* TiRh2Si [No. 139]: PBEsol+DMFT long-time d-shell moment in the paramagnet (maximum over sites) 0.081 μ_B, maximum equal-time d-shell moment 1.532 μ_B, mass enhancement m*/m 1.115
* Fe2Co2PtNi [P6mm], 1 + 1 superlattice: PBEsol+DMFT long-time d-shell moment in the paramagnet (maximum over sites) 1.984 μ_B, maximum equal-time d-shell moment 2.464 μ_B